First-principles data

r2SCAN predicts that chromium gallium carbide MAX phase (+3% strain applied along the [0001] axis) has a density of states within about 0.2 eV of the Fermi level of 0.727 states/eV per atom, an energy relative to the unstrained cell of 8.471 meV/atom and a uniaxial stress, positive in tension of 8.328 GPa.

r2SCAN predicts that monoclinic Sn₄GeSiC₂ in Pm, monoclinic (+4.5% strain applied along the [100] axis) has a density of states within about 0.2 eV of the Fermi level of 0.225 states/eV per atom, an energy relative to the unstrained cell of 17.76 meV/atom and a uniaxial stress, positive in tension of 5.455 GPa.

sX-LDA gives trigonal TiTaNb in P3m1, trigonal a density of states within about 0.2 eV of the Fermi level of 1.151 states/eV per atom and a mean Fermi velocity of 3.438 10⁵ m/s.

optPBE-vdW gives epsilon-Cu₃Sn in Pmmn, orthorhombic a density of states within about 0.2 eV of the Fermi level of 0.278 states/eV per atom.